ZrGeH3 (space group Cmcm) | DFT-PBE | formation energy from the elements -0.25 eV per atom
CuPt-ordered GaInSb2 | MACE-MPA-0+D3(BJ) (machine-learned potential) | formation energy from the elements -0.06 eV per atom
InMg4Y (space group F-43m, No. 216) | DFT (LDA) | formation energy from the elements -0.01 eV per atom
Ti6TaZrSi8 (space group Pmm2, No. 25) | DFT-PBE (remark: doubtful: it includes the strain energy of another functional's geometry) | formation energy from the elements -0.48 eV per atom
InGa3N4 (space group P3m1, No. 156) | r²SCAN+SOC | formation energy from the elements -0.45 eV per atom
PbTi2GeO6 (space group P4mm) | DFT-PBE (remark: doubtful: it includes the strain energy of another functional's geometry) | formation energy from the elements -2.24 eV per atom
KLaCrO4 (space group Cmme) | PBE+U | formation energy from the elements -2.70 eV per atom
Ta5Ge3 (space group P63/mcm, No. 193) | DFT-r2SCAN | formation energy from the elements -0.31 eV per atom
Co4Ni3 (space group I4/mmm, No. 139) | MACE-MPA-0 (machine-learned potential) | formation energy from the elements 0.00 eV per atom
MoTaN2Br2 (space group P-6m2, No. 187) | PBE+D3(BJ) | formation energy from the elements -0.08 eV per atom
NiCo2Fe (space group P4mm, No. 99) | DFT-PBE | formation energy from the elements -0.01 eV per atom
Pt2TiLi (space group Fm-3m, No. 225) | DFT-r2SCAN | formation energy from the elements -0.89 eV per atom
SnAl2ZnN4 (space group Pm, No. 6) | PET-OMat-S (machine-learned potential) | formation energy from the elements -0.66 eV per atom
TiSiO4 (space group Cmmm, No. 65) | RPBE | formation energy from the elements -2.50 eV per atom
MoW3S2Se6 (space group P3m1, No. 156) | r²SCAN+rVV10 (remark: doubtful: it includes the strain energy of another functional's geometry) | formation energy from the elements -0.72 eV per atom
Ni3CoFe2B6 (space group Amm2, No. 38) | SevenNet-0 (machine-learned potential) | formation energy from the elements -0.32 eV per atom
CoSb2 (space group Pnnm) | DFT-PBE | formation energy from the elements -0.03 eV per atom; vs expt.: CoSb2 (P21/c): formation enthalpy = -54 kJ/mol (298 K)
CoBe3RbF9 (space group P-6c2, No. 188) | PBE+U | formation energy from the elements -3.27 eV per atom
NbTaO4 (space group Cmmm, No. 65) | DFT-PBE (remark: doubtful: it includes the strain energy of another functional's geometry) | formation energy from the elements -2.55 eV per atom
Ga10Ru2Eu (space group Cmcm, No. 63) | PBE+U | formation energy from the elements -0.31 eV per atom
SbGaSe2Te (space group R3m, No. 160) | DFT (LDA) (remark: doubtful: it includes the strain energy of another functional's geometry) | formation energy from the elements -0.24 eV per atom
SnSi2N4 (space group P21/m) | optB88-vdW | formation energy from the elements -0.61 eV per atom
TaRuBa2O6 (space group P4/mmm, No. 123) | DFT-PBE | formation energy from the elements -2.46 eV per atom
Ge7SSe3Te3 (space group Cm) | DFT-r2SCAN | formation energy from the elements -0.09 eV per atom
Nb3Hf2Ti3Si8 (space group Pmm2, No. 25) | DFT-PBEsol (remark: doubtful: it includes the strain energy of another functional's geometry) | formation energy from the elements -0.50 eV per atom
Co4GeSi (space group R-3m, No. 166) | PET-OMat-S (machine-learned potential) | formation energy from the elements -0.06 eV per atom
GaSc6Te2 (space group P-62m, No. 189) | DFT-PBEsol | formation energy from the elements -0.77 eV per atom
Ga2Al3P3As2 (space group Cm) | DFT-PBE | formation energy from the elements -0.50 eV per atom
Fe4Li3KF12 (space group Pm, No. 6) | PBE+U | formation energy from the elements -2.77 eV per atom
Nb2Ta2HfC5 (space group P-1, No. 2), P-1 order | DFT-PBEsol | formation energy from the elements -0.74 eV per atom
CoMnB2 (space group Pmn21, No. 31) | DFT-PBE | formation energy from the elements -0.42 eV per atom
ZrOS (space group P213) | MACE-MPA-0 (machine-learned potential) | formation energy from the elements -2.55 eV per atom